Within PET-OMat-S (machine-learned potential), ilmenite CdSnO3 (R-3) (-1.5% [0001] uniaxial strain) is found to have a volume of 13.5 Å³ per atom.